monoclinic CaAs2 (space group C2/m, monoclinic) was studied in rSCAN (remark: doubtful: it includes the strain energy of another functional's geometry), where its total-energy difference E − E_P21/m equals 108.5 meV/atom.